Task: estimate the PBEsol on r2SCAN+rVV10 geometries result for a freestanding Hf₀.₅Zr₀.₅O₂ membrane with (001) faces and 6 cation layers, derived from the monoclinic P21/c polymorph (planes alternating Hf and Zr, 2×1 in-plane supercell, unpassivated, 1 Ba substituting Hf plus 1 O vacancy per 53 Å² surface cell, dopants in the top cation layer at the lower-vacuum-level face of the undoped film) (remark: not checked against measurements; includes a lasting rearrangement of the host).
Answer: incorporation energy per Ba dopant from rocksalt BaO, with monoclinic HfO₂ as by-product -1.791 eV per Ba and doping-induced change in the vacuum-level step (face with the higher undoped vacuum level minus face with the lower) 1.72 eV